| compound | symmetry | case | theory | result |
|---|---|---|---|---|
| LiYS2 | I41/amd | - | PBEsol | ρ 3.350 g/cm3; mean distance to the closest neighbouring atom 2.690 Å; lattice parameter a 5.379 Å; length of lattice vector c 10.96 Å; mean bond length at the Y site for 6-fold coordination 2.692 Å |
| hexagonal Sc₂Ni₃Si(101̄0) surface | P6₃/mmc | 8.6 Å film | PBEsol | E_surf 2.05 J m⁻² |